Compound  Space group  Theory  Enthalpy of formation [eV atom⁻¹]
AgNiY  Pmma, orthorhombic  r²SCAN  -0.3
CuCs2AsCl6  Fm-3m, cubic  HSE06  -1.2
Ni4InSn2Sb  I4/mmm  PBEsol  0.1
MgEu4Sr  P4/mmm, tetragonal  MACE-MPA-0 (machine-learned potential)  0.0
ZnCd4Se2Te3  Cm  PBEsol  -0.4
Al3Zn4Rh4Ir4Ge  P-42m, tetragonal  HSE06  -0.8
TaNb3Ni2Si4  Cm  PET-OMat-S (machine-learned potential)  -0.7
Al3In3N5Sb  P3m1, trigonal  PET-MAD-S 1.6 (machine-learned potential)  -0.6